DFT results

Within r2SCAN meta-GGA, SnZr$_2$N [R-3m] is found to have a calculated density of 7.489 g cm⁻³, a nearest-neighbor distance averaged over all atoms of 2.483 Å, an a-axis lattice constant of 3.309 Å, a lattice parameter c of 22.10 Å and an average nearest-neighbor distance at the 3-coordinate Zr site of 2.275 Å.
MgB$_2$SeS$_3$ [Cm] was studied in r2SCAN meta-GGA, where its calculated density equals 2.874 g cm⁻³, its nearest-neighbor distance averaged over all atoms equals 2.039 Å, its a-axis lattice constant equals 9.722 Å, its cell parameter along the b axis equals 5.273 Å, its lattice parameter c equals 6.847 Å and its conventional unit cell angle β equals 133.3 degrees.
Within r2SCAN meta-GGA, AlCa$_3$O [Pm-3m] ([110] axis strained uniaxially by +1%) (remark: doubtful: the k-mesh, or the interpolation on it, may be too coarse) is found to have a calculated density of 2.401 g cm⁻³, a d$_{min}$(O–first shell) of 2.400 Å, a d$_{max}$ from O to its first coordination shell of 2.425 Å and a ⟨ε$_⊥$⟩ of -0.214 %.
Within r2SCAN meta-GGA, Li6AsBi [P-6m2] is found to have a calculated density of 3.680 g cm⁻³, a nearest-neighbor distance averaged over all atoms of 2.609 Å, an a-axis lattice constant of 4.569 Å, a lattice parameter c of 8.125 Å and an average nearest-neighbor distance at the 11-coordinate Bi site of 2.864 Å.